First-principles data

Ru (0001), bare, reaction Ru(tmm)(CO)3 → Ru(tmm)(CO)2* + CO* (Ru(tmm)(CO)3 = tricarbonyl(trimethylenemethane)ruthenium) at a full inhibitor layer of 1,3-diisopropylimidazol-2-ylidene (bound by IiPr → C9H15N2* + ½ H2; 1.9 per nm²), less one molecule per cell,, 1.57 nm² cell, gas at 10 Pa by transition-state theory on rev-vdW-DF2//r2SCAN+rVV10 (remark: not checked against measurements; a higher saddle may lie on the way; the product can fall back, so it assumes a further step that takes 1 s; with estimated vibrations) => common logarithm of the net per-site reaction rate in s⁻¹ at 150 °C, competition from other reactions ignored 3.1, common logarithm of the net per-site reaction rate in s⁻¹ at 250 °C, competition from other reactions ignored 2.5, common logarithm of the net per-site reaction rate in s⁻¹ at 350 °C, competition from other reactions ignored 2.1
hydroxylated monoclinic HfO2(-111), with 2.3 terminal OH and 2.3 bridging OH per nm², reaction C3H9OSi* + H* → C3H10OSi at a full inhibitor layer of (dimethylamino)trimethylsilane (bound by SiMe3(NMe2) + H* → SiC3H9* + C2H7N; 3.1 per nm²), 1.31 nm² cell by transition-state theory on r2SCAN+rVV10 (remark: this method missed its lab check on layers' densities and losses; a lower path may exist; the loss may only thin the layer) => common logarithm of the net per-site reaction rate in s⁻¹ at 150 °C, competition from other reactions ignored -2.9, common logarithm of the net per-site reaction rate in s⁻¹ at 250 °C, competition from other reactions ignored 1.3, common logarithm of the net per-site reaction rate in s⁻¹ at 350 °C, competition from other reactions ignored 4.1, common logarithm of the net per-site reaction rate in s⁻¹ at 450 °C, competition from other reactions ignored 6.1
Cu (111), bare, reaction HfCl4 → HfCl3* + Cl* at a full inhibitor layer of diethyl disulfide (bound by Et2S2 → 2 C2H5S*; 2.7 per nm²), less one molecule per cell,, 1.48 nm² cell, gas at 10 Pa by transition-state theory on optB88-vdW//r2SCAN+rVV10 (remark: not checked against measurements; the inhibitors move aside, over an unknown barrier; the product can fall back, so it assumes a further step that takes 1 s; the reference layer relaxed to a lower form; with estimated vibrations) => common logarithm of the net per-site reaction rate in s⁻¹ at 150 °C, competition from other reactions ignored -2.0, common logarithm of the net per-site reaction rate in s⁻¹ at 250 °C, competition from other reactions ignored -1.4, common logarithm of the net per-site reaction rate in s⁻¹ at 350 °C, competition from other reactions ignored -1.1
bare Pt(111), reaction Hf(NMe2)4 → Hf(NMe2)3* + NMe2* (Hf(NMe2)4 = tetrakis(dimethylamido)hafnium) at a full inhibitor layer of pyridine (bound by pyridine → C5H4N* + ½ H2; 4.2 per nm²), less one molecule per cell,, 1.67 nm² cell, gas at 10 Pa by transition-state theory on r2SCAN+rVV10 (remark: not checked against measurements; from a constrained structure, not a true saddle; the product can fall back, so it assumes a further step that takes 1 s; with estimated vibrations) => common logarithm of the net per-site reaction rate in s⁻¹ at 150 °C, competition from other reactions ignored -27.7, common logarithm of the net per-site reaction rate in s⁻¹ at 250 °C, competition from other reactions ignored -25.9, common logarithm of the net per-site reaction rate in s⁻¹ at 350 °C, competition from other reactions ignored -24.7